Simulation summary

Q: What does r2SCAN+U give for ZnV3O7 (P-1)?
A: The RMS atomic displacement (O, a axis, 298 K) is 0.092 Å, the r.m.s. amplitude of vibration of oxygen parallel to the b axis at 298 K is 0.090 Å and the √⟨u_c²⟩ of O at 298 K is 0.089 Å.

Task: estimate the r²SCAN result for potassium hydrogen phosphoramidate (P21/c).
Answer: RMS atomic displacement (O, a axis, 298 K) 0.124 Å, r.m.s. amplitude of vibration of oxygen parallel to the b axis at 298 K 0.142 Å, √⟨u_c²⟩ of O at 298 K 0.130 Å, RMS atomic displacement (N, a axis, 298 K) 0.118 Å, r.m.s. amplitude of vibration of nitrogen parallel to the b axis at 298 K 0.118 Å and √⟨u_c²⟩ of N at 298 K 0.120 Å